- Zr₄CuN₂ [Cmcm, No. 63]: DFT-r2SCAN N quadrupolar coupling constant C_Q (absolute value) 0.122 MHz, highest ν_NQR(N) 0.121 MHz
- YNi3Ga4 [P4/mmm]: DFT-r2SCAN compression modulus 121 GPa
- Ag₂CrTi₂S₆ [C2/m, No. 12]: DFT-r2SCAN average Bader volume per Ag atom 20.2 Å^3, average Bader volume per Cr atom 9.5 Å^3, average Bader volume per Ti atom 9.2 Å^3, average Bader volume per S atom 23.9 Å^3
- CrNi₈ [I4/mmm, No. 139]: DFT-r2SCAN cell volume per atom 10.7 Å3/atom
- Ba₄Te₂I₃ [P3̄m1, No. 164]: r²SCAN+rVV10 formation enthalpy -1.96 eV per atom
- KSrBO₃ [P6₃/mmc, No. 194]: r²SCAN shifted to the HSE06 gap direct optical absorption onset E_onset at 1 μm⁻¹ 5.79 eV, calculated onset energy in excess of the band gap E_g 1.25 eV, direct optical absorption onset E_onset at 10 μm⁻¹ 7.68 eV, direct-transition absorption coefficient α(589 nm) 0.00 per μm, maximum theoretical PV efficiency for a 0.5-micrometer-thick absorber (direct absorption only) 0.0 %
- Ca₂GaRhO₅ [Cmc2₁, No. 36]: DFT-r2SCAN E above hull 28 meV per atom, cohesive energy E_c 5.26 eV per atom, density ρ 5.24 g/cm^3
- Na₃RuCl₇ [Cm, No. 8]: r²SCAN+rVV10 E above hull 81 meV per atom, cohesive energy E_c 3.21 eV per atom, density ρ 2.34 g/cm^3